First-principles data

5-layer stack of WS2 in AbA CaC BcB CaC AcA stacking, registry given bottom first, anions in caps
functional: optB86b-vdW
remark: not checked against measurements
spacing between the facing atomic planes of layers 1 and 2 (from the bottom): 3.067 Å
spacing between the facing atomic planes of layers 2 and 3 (from the bottom): 3.066 Å
spacing between the facing atomic planes of layers 3 and 4 (from the bottom): 3.066 Å
spacing between the facing atomic planes of layers 4 and 5 (from the bottom): 3.075 Å

AbA-BcB-CaC-AcA stacked WSe2 homostructure of 4 layers, registry given bottom first, anions in caps
functional: rev-vdW-DF2
remark: not checked against measurements
spacing between the facing atomic planes of layers 1 and 2 (from the bottom): 3.183 Å
spacing between the facing atomic planes of layers 2 and 3 (from the bottom): 3.183 Å
spacing between the facing atomic planes of layers 3 and 4 (from the bottom): 3.175 Å

a 5-layer stack of BN in Ab Bc Ca Ab Ba stacking, sites lettered from the bottom, anions in capitals
functional: LDA
remark: not checked against measurements
spacing between the facing atomic planes of layers 1 and 2 (from the bottom): 3.226 Å
spacing between the facing atomic planes of layers 2 and 3 (from the bottom): 3.233 Å
spacing between the facing atomic planes of layers 3 and 4 (from the bottom): 3.234 Å
spacing between the facing atomic planes of layers 4 and 5 (from the bottom): 3.253 Å

a 5-layer stack of MoS2 in AbA BcB CaC BcB CaC stacking, sites lettered from the bottom, anions in capitals
functional: optB86b-vdW
remark: not checked against measurements
spacing between the facing atomic planes of layers 1 and 2 (from the bottom): 3.033 Å
spacing between the facing atomic planes of layers 2 and 3 (from the bottom): 3.032 Å
spacing between the facing atomic planes of layers 3 and 4 (from the bottom): 3.033 Å
spacing between the facing atomic planes of layers 4 and 5 (from the bottom): 3.035 Å